Calculated properties

* PdTa₂ [No. 69], (010) facet, 12.8 Å film: MS0 work function Φ 4.27 eV
* NbSn [Cmcm], (001) surface, 17.7 Å film: MS-PBEl work function Φ 3.70 eV
* YLa₄Se₅ [No. 139], (110) facet, 8.9 Å film: HSE06 work function Φ 2.20 eV
* Sn₂Ni₂ScLa [No. 164], (101̄0) facet, 15.3 Å film: HSE03 work function Φ 4.60 eV